HSE06 predicts that a substitutional mercury impurity at the germanium site in rutile GeO2 (charge +1, spin 1/2, about D2h symmetry, nucleus: Ge with 6 O at 1.83 to 1.91 Å, 3.5 Å from the atom with the most spin, mean of 4 alike) (remark: the isotropic part lacks core polarization) has an isotropic component of the germanium-73 hyperfine tensor of 4.76 MHz and an anisotropic ⁷³Ge hyperfine coupling constant b (A∥ = a + 2b) of -0.35 MHz.
r²SCAN on HSE06 geometries predicts that Au on Si's site in zinc-blende SiGe (space group F-43m) (an ordered alloy, charge +1, spin 1, about C1 symmetry, nucleus: Ge with 3 Si at 2.38 to 2.42 Å and 1 Au at 2.50 Å, 2.5 Å from the atom with the most spin) (remark: the ground state is unsure; the isotropic part lacks core polarization) has an isotropic component of the germanium-73 hyperfine tensor of -11.1 MHz and an anisotropic ⁷³Ge hyperfine coupling constant b (A∥ = a + 2b) of -4.66 MHz.
DD-PBE0 on HSE06 geometries predicts that nitrogen at a substitutional site neighboring indium at a substitutional site in Ge-I (at the measured lattice, charge -1, spin 1/2, about C3v symmetry, nucleus: Ge with 4 Ge at 2.45 to 2.47 Å, 6.36 Å from the atom with the most spin, mean of 6 alike) (remark: the cell is far too small for this state; sensitive to the k-mesh; the isotropic part lacks core polarization) has an isotropic component of the germanium-73 hyperfine tensor of -17.1 MHz and an anisotropic ⁷³Ge hyperfine coupling constant b (A∥ = a + 2b) of -0.37 MHz.